Q: What does hybrid DFT (HSE06) give for Sn<sub>2</sub>SiC<sub>3</sub> (Imm2)?
A: The m<sub>e</sub>* is 0.29 m_0.